First-principles data

r²SCAN+U run on Cr3Bi2O8 in No. 186 finished: B/G ratio = 1.88, speed of sound (longitudinal) = 3.87 km/s, transverse sound velocity = 2.16 km/s, mean sound velocity vm = 2.41 km/s, Debye temperature = 299 K, glass limit of κ_lat = 0.79 W m-1 K-1
r2SCAN run on V2HgRb2O7 in No. 166 finished: r2SCAN band gap without spin-orbit coupling = 3.45 eV